First-principles data

With TASK, we obtain for RbMoF6 (R-3) a largest spin moment on one atom of 0.900 μB. With DFT (LDA), we obtain for TaFeCoPb (F-43m) a density of states within about 0.2 eV of the Fermi level of 0.370 states/eV per atom, a mean Fermi velocity of 2.546 10⁵ m/s, a spin polarisation near the Fermi level of 52.37 % and a largest spin moment on one atom of 1.091 μB. With DFT-PBEsol, we obtain for GeTi3C3Sn (Amm2) a density of states within about 0.2 eV of the Fermi level of 0.420 states/eV per atom. Calculations on LaCo2Si (R-3m) with DFT-r2SCAN yield a density of states within about 0.2 eV of the Fermi level of 0.832 states/eV per atom and a mean Fermi velocity of 2.620 10⁵ m/s. With r²SCAN+SOC, we obtain for K2TlInBr4 (P2/m) a formation energy of -1.48 eV per atom. Calculations on Zr4MgSn (I422) with DFT-PBEsol (remark: without LO-TO splitting) yield a highest zone-center phonon of 348 cm⁻¹. Calculations on rhombohedral tungsten disulfide (+2.4% [1-100] uniaxial strain) with DSH yield a theoretical smallest direct gap of 2.239 eV. In experiments on unstrained WS2 (3R, R3m), the smallest direct gap is 2.06 eV (77 K, A exciton transition energy, exciton binding not added). With PET-OMAD-S (machine-learned potential), we obtain for CdSiN2 (I-42d) (-2.25% (001) biaxial strain) an energy relative to the unstrained cell of 8.034 meV/atom and a mean in-plane stress, positive in tension of -4.967 GPa. Calculations on Cd2MnCl6 (P-31m) with DSH yield a theoretical band gap of 6.12 eV. With DFT-r2SCAN, we obtain for Sr2AgMg (Amm2) a formation energy of -0.14 eV per atom. With DFT (LDA), we obtain for SnSeTe (P-3m1) (-3% (0001) biaxial strain) (remark: doubtful) an energy relative to the unstrained cell of 2.075 meV/atom. With WC, we obtain for VRuNiAu (Pmmm) (at the lattice parameters of VRuPtAu) (remark: doubtful) a density of states within about 0.2 eV of the Fermi level of 0.971 states/eV per atom, a mean Fermi velocity of 2.394 10⁵ m/s, a spin polarisation near the Fermi level of 62.21 % and a largest spin moment on one atom of 1.042 μB.